At the r2SCAN level, an In atom (neighbours O at 2.13, 2.18, 2.20, 2.22 and 2.46 Å; nearest metal Zn at 3.15 Å; 1.93 Å from the defect) with the most spin in its sphere at an O vacancy (charge +1; the missing O was bonded to 1 In, 1 Ga and 1 Zn; nearest metals In at 1.9 Å, Zn at 2.0 Å, Ga at 2.7 Å, Zn at 3.4 Å and Ga at 3.5 Å) in a-InGaZnO (In:Ga:Zn = 1:2:1) (remark: not checked against measurements; a learned potential made the glass; it may ionize in a larger cell; this method's Ga and In couplings were 30 to 70% too small in two measured radicals; the isotropic part lacks core polarization; this form is never the stable one in HSE06) shows an isotropic hyperfine interaction with the indium-115 nucleus of 3721 MHz, a ¹¹⁵In hyperfine coupling tensor principal component (smallest in magnitude) of 3656 MHz, a principal value of A(¹¹⁵In) with the second-largest magnitude of 3657 MHz and a principal hyperfine parameter Aii of ¹¹⁵In (largest in magnitude) of 3852 MHz. At the RPBE level, the Σ3 (22-1)/(001)[1-10] asymmetric tilt grain boundary in fluorite CoSi2 (remark: not checked against measurements; may include another fault beside the boundary; a lower structure may exist) shows a GB energy of 0.751 J m⁻². According to HSE06 + Boltzmann transport with a constant mean free path, CsK2 [P63/mmc] (r2SCAN structure) (remark: the same calculation in r2SCAN missed its lab check) has a low-field Hall coefficient R0 for H ∥ a at T = 295 K of -6.88 ×10⁻¹⁰ m³/C, an initial slope dρ_H/dB of the ordinary Hall resistivity at 295 K for B ∥ c (negative if electron-like) of 0.008 ×10⁻¹⁰ m³/C and a direction-averaged initial slope dρ_H/dB of the ordinary Hall resistivity at 295 K (negative if electron-like) of -4.59 ×10⁻¹⁰ m³/C. According to r2SCAN, H migration by the interstitial mechanism in V2AlC [P63/mmc] (remark: not checked against measurements) has a migration barrier for 3D diffusion without ZPE correction of 2.19 eV and a zero-point-corrected energy barrier to three-dimensional migration of 2.28 eV. At the scalar-relativistic r2SCAN level, an isolated pair of neutral B and Rh atoms (lowest electronic state found, spin-unrestricted) shows a number of spin-up minus spin-down electrons with the atoms 0.4 Å apart of 0.00, a number of spin-up minus spin-down electrons with the atoms 0.45 Å apart of 0.00, a number of spin-up minus spin-down electrons with the atoms 0.5 Å apart of 0.00, a number of spin-up minus spin-down electrons with the atoms 0.6 Å apart of 0.00, a number of spin-up minus spin-down electrons with the atoms 0.9 Å apart of 0.00 and a number of spin-up minus spin-down electrons with the atoms 1 Å apart of 0.00. At the ωB97X-D3(BJ) level, gaseous TiF(OH)3⁺ (doublet, cation of: fluorotrihydroxotitanium) shows a lowest spin population of any hydroxido ligand from Hirshfeld analysis of 0.03 and a max Hirshfeld ρ_spin (one OH ligand) of 0.95. At the PBEsol level, O at a Σ = 11 (113)[1-10] symmetric tilt GB in body-centred cubic Mo (one solute atom per 0.99 nm²) (remark: the same calculation in r2SCAN missed its lab check) shows an E_seg,min (from a bulk Mo interstitial site, negative if bound) of -2.40 eV. At the HSE06 on r2SCAN geometries level, an In atom (bonded to 5 O at 2.14 to 2.21 Å) in amorphous In-Ga-Zn oxide (In:Ga:Zn = 10:1:1) (defect-free, quenched sample 4) (remark: such values missed their lab check, which had only other elements; a learned potential made the glass) shows a ¹¹⁵In C_Q of 191 MHz. At the transition-state theory on r2SCAN+rVV10 (no better than guessing on published processes) level, the initial uptake of HfI4 after the inhibitor bis(dimethylamino)dimethylsilane (100 Pa; a layer with a one-molecule gap in each cell wherever it stays) on pristine Cu(111) compared to a-HfO2 with a surface OH density of 6.7 per nm² (precursor at 10 Pa) (remark: this method missed its lab check on sticking probabilities; first steps on ideal surfaces, not a film's selectivity; one patch of a glass that a learned potential made; this approach missed its lab check on selectivity; uptake on Cu(111) may be too high; uptake on HfO2 is rough) shows a lg of the substrate-to-substrate uptake rate ratio, Cu(111) divided by HfO2, T = 150 °C of 0.0, a lg of the substrate-to-substrate uptake rate ratio, Cu(111) divided by HfO2, T = 250 °C of 0.0 and a lg of the substrate-to-substrate uptake rate ratio, Cu(111) divided by HfO2, T = 350 °C of 0.0. According to detailed balance with unit sticking on r2SCAN+rVV10//rev-vdW-DF2, HMe-amd adsorbed on Si-terminated MnP-type RhSi(011) (axes b < a < c) (HMe-amd: N,N'-dimethylacetamidine) (remark: the same calculation in rev-vdW-DF2 missed its lab check on binding energies) has a log10(kd/s⁻¹) for desorption at 200 °C of -5.8, a log10(kd/s⁻¹) for desorption at 300 °C of -1.8 and a log10(kd/s⁻¹) for desorption at 400 °C of 1.1. According to r2SCAN+rVV10, a free-standing TiO2(101) thin film (rutile, P42/mnm, 6 cation layers) (at -2% biaxial strain, bare) (remark: not checked against measurements) has a xx component of the bulk stress tensor at equal strain (x along the 4.49 Å in-plane cell vector, positive for tension) of -7.57 GPa, a bulk stress σyy at the same strain (y in-plane and perpendicular to the 4.49 Å cell edge, tension positive) of -9.75 GPa, an in-plane shear stress along the 4.49 Å cell axis (absolute value, bulk reference at the same strain) of 0.08 GPa, a σ_surf along the 4.49 Å cell vector (tension-positive convention) of 1.10 N/m, a surface stress ⊥ 4.49 Å cell edge (+ tensile, − compressive) of 0.99 N/m and a magnitude of the surface shear stress along the 4.49 Å cell edge of 0.05 N/m. At the optB88-vdW//rev-vdW-DF2 level, Al(CH3CH(CH2)CH3)2(Me-amd) on Al/Co-terminated CoAl(110) (Me-amd: N,N'-dimethylacetamidinate) (remark: the same calculation in rev-vdW-DF2 missed its lab check; the program warned about an electronic state) shows a surface binding energy of the adsorbate, Eb (negative if bound) of -2.16 eV and an energy of formation from Al(s), CH4(g), NH3(g) and H2(g) of 5.94 eV. According to harmonic transition-state theory on RPBE//rev-vdW-DF2, the reaction Ni(Me-amd)* → Ni* + Me-amd* on Si-terminated NiSi2(111) (Me-amd: N,N'-dimethylacetamidinate) (remark: a much lower path may exist) has a lg(k_fwd/s⁻¹) at 200 °C of -0.5, a lg(k_fwd/s⁻¹) at 300 °C of 1.8, a lg(k_fwd/s⁻¹) at 400 °C of 3.4 and a log10 of the site-normalized backward rate constant in s⁻¹ at unit coverages, 300 °C of 6.5. According to r2SCAN+rVV10, the reaction Cl* + H* → HCl(g) (recombinative desorption) at two neighbouring rebonded atoms at a step's foot (Ge-Cl and Ge-H) on rebonded SB step model of otherwise clean Si(001)-(2 × 1) (4.73 nm² cell) (remark: not checked against measurements; a structure isn't fully relaxed; the steps were kept buckled, though a level form with spins is lower in some methods) has a reaction energy with products at infinite separation of 2.13 eV. According to PBEsol ΔSCF on r2SCAN+rVV10 geometries, an I atom (in ISi; bonded to Si) of reacted SiI4 (split into ISi (on O and Ru) and 3 × I (on Ru)) on Ru(0001), with a quarter layer of O in hcp hollows (2×2) (coverage 0.99 per nm²) (remark: not checked against measurements; other products may be lower) has a ΔBE(I 3d5/2) vs. I bonded to Si in SiI4(g) (adsorbate-free surface work function Φ added) of -1.67 eV. At the LAK + Boltzmann transport level, a single Ta adatom per surface supercell on Al-terminated θ-phase CuAl2(110) (cut with its top layer 1.35 Å above the next (Al) layer, termination variant 1, 163 Å² surface cell) (remark: the same calculation in r2SCAN missed its lab check on pure metals) shows a surface diffuseness 1 − p (0 = fully specular) of 0.622, a one surface's contribution to (ρ − ρ0)d in a thick film, averaged over all current directions of 8.36 μΩ cm nm, a resistivity size-effect coefficient per surface, Δρ × t, thick-film limit, transport along [001] of 7.24 μΩ cm nm, a resistivity size-effect coefficient per surface, Δρ × t, thick-film limit, transport along [1-10] of 9.48 μΩ cm nm, a diffuse scattering cross section per defect of 37.6 Å² and a Δ(ρt)/nd with nd in nm⁻² (clean surface as reference) of 5.06 μΩ cm nm. At the ωB97X-D3(BJ) level, gaseous isoprene (name: 2-methyl-1,3-butadiene) shows a shortest distance between bonded carbon and hydrogen atoms of 1.094 Å, a greatest internuclear distance among the carbon–hydrogen bonds of 1.102 Å, a shortest C–C bond length of 1.338 Å and a length of the longest carbon–carbon bond of 1.508 Å. At the PBEsol level, MoPt2Si3 [Pmc21] (r2SCAN structure, axes a < c < b) shows a G/A (ballistic) across (001) of 0.346 ×10¹⁵ S/m², a G/A (ballistic) across (100) of 0.322 ×10¹⁵ S/m², a G/A (ballistic) across (010) of 0.188 ×10¹⁵ S/m², a G/A (ballistic) across (110) of 0.307 ×10¹⁵ S/m², a G/A (ballistic) across (101) of 0.355 ×10¹⁵ S/m² and a G/A (ballistic) across (011) of 0.305 ×10¹⁵ S/m². At the RPBE//rev-vdW-DF2 level, *CH2NH2 → *CH2 + *NH2 on the Si-terminated (10-12) facet of NbSi2 (remark: not checked against measurements) shows a reaction energy for separately adsorbed reactants and products of -0.88 eV. At the rev-vdW-DF2 level, a stack of MoS2, MoS2 and WS2 (bottom to top) in AbA BcB AbA stacking (sites lettered from the bottom, anions in capitals, strained to a common lattice) (remark: not checked against measurements) shows a calculated Eg of 1.09 eV. At the r2SCAN+rVV10 level, Si(100)-p(2×2) + 16.9 F/nm², adsorbed on the bare buckled-dimer surface (1.18 nm² cell) (remark: a rebuilt layer, which a real surface needn't reach) shows an avg. Bader partial charge, added F on 1 Si of -0.86 e and a mean bonded F-Si interatomic distance, added F attached to 1 Si of 1.583 Å. According to r2SCAN on HSE06 geometries, Sn incorporated on the Si sublattice next to the O self-interstitial (Sn_Si–O_i) in quartz (O2Si) [P3221] (charge +1, spin 1/2, about C1 symmetry, nucleus: Si with 4 O at 1.60 to 1.62 Å, 3.5 Å from the atom with the most spin) has a Voronoi spin population of the atom of 0.000 electrons. According to RPBE, InNi2Sc [Fm-3m] (remark: not checked against measurements) has a squared free-carrier (Drude) plasma energy of 26.4 eV². According to HISS, interstitial hydrogen near the interface of a pseudomorphic Si0.75Ge0.25 layer on Si(001) (1.3 Å into the Si from interface 1, bonded to 2 Si at charge +1, bonded to 1 Si at charge -1, Fermi level at the VBM of Si0.75Ge0.25, against H2 molecules) (remark: one site in one model; not checked against measurements) has an E^f (q = +1) of 0.95 eV, an E^f (q = 0) of 1.85 eV and an E^f (q = -1) of 2.50 eV. According to r2SCAN+rVV10, Ta(NtBu)(NEtMe)3 adsorbed on hydroxylated α-Al2O3(0001), with 15.3 bridging OH per nm² (coverage 0.73 per nm², intact) has an E_def(surface) of 0.03 eV, an E(adsorbate in adsorbed geometry) − E(relaxed free adsorbate) of 0.12 eV, a ΔE_int of the deformed adsorbate and slab of -1.26 eV and a nonlocal dispersion component of E_ads of -0.81 eV. According to RPBE on rescaled rev-vdW-DF2 geometries, one substitutional chlorine atom on the molybdenum sublattice 1.7 Å below the hexagonal MoSi2(10-11) surface terminated by silicon (Cl relaxes off the site) (remark: the same calculation in rev-vdW-DF2 missed its lab check on pure metals; a host atom moved far off its site; metastable, as a structure with a displaced host atom lies lower; reference state: a host atom moved far off its site) has a solute segregation energy (zero at the corresponding site 4.6 Å deep, negative where this site is more stable) of -3.66 eV. At the rev-vdW-DF2 level, a pair of nitrogen atoms replacing neighboring selenium atoms on opposite faces of a free-standing 2H-phase WSe2 monolayer (remark: a lower bound, as the guest's own compounds aren't counted; not checked against measurements) shows a formation energy in charge state 0, W-rich conditions, with N in equilibrium with N2 gas of 0.85 eV and a formation energy in charge state 0, Se-rich conditions, with N in equilibrium with N2 gas of 2.33 eV. At the r2SCAN-D4/SMD//B3LYP-D4 level, the aqueous cleavage of the Si-Si bond of SiF-Si under the dimer of a nine-atom cage cut from Si(100) and capped with H (a cluster model of silicon) by F⁻ (3 further explicit waters, etchant at 1 mol/L, associative path) (remark: this method missed its lab check; no saddle was found, so a constrained structure stands in for it) shows a G(TS2) − G(separated reactants) for the Si–Si bond-breaking step at 25 °C of 55.3 kJ mol⁻¹ and a ΔG(TS3, Si–O formation) vs. separated reactants at 25 °C of 65.0 kJ mol⁻¹. According to B3LYP-D4/C-PCM with no outer waters, the monocation [Sr(OH)(H2O)7]⁺ in water solution (distorted square antiprismatic, singlet) has a Sr–OH distance of 2.575 Å, a shortest Sr–OH2 bond length of 2.597 Å and a maximum Sr–O distance to coordinated water of 2.753 Å. At the harmonic transition-state theory on optB88-vdW//rev-vdW-DF2 level, the dissociation of adsorbed W(CH3C(CH2)(CH3)N)((CH3)3CN) into W((CH3)3CN)* and CH3C(CH2)(CH3)N* on W(110) (remark: the same calculation in rev-vdW-DF2 missed its lab check on barriers; a bond is so stretched that an adsorbate may be little more than its pieces; a ligand is bound by another atom than usual) shows a log10 of the site-normalized backward rate constant in s⁻¹ at unit coverages, 300 °C of 6.0. At the B2GP-PLYP-D3(BJ)//ωB97X-D3(BJ) level, the gas-phase dissociative ionization e⁻ + iPrNH2 → (CH3)2CNH2 + H⁺ + 2 e⁻ (parent molecule: isopropylamine) (remark: this method's mean absolute error is over its lab check's limit) shows a thermodynamic threshold energy at 0 K of 17.30 eV. According to r2SCAN, V_O with 2 added H near the a-Al2O3/a-InGaZn4O7 interface (0.7 Å into the amorphous Al2O3 from interface 1) (remark: one site in one model; includes a wider rearrangement of the stack; not checked against measurements) has a total binding energy with respect to 2 isolated H atoms (positive = stable), with the charge state held at 0 of 4.86 eV.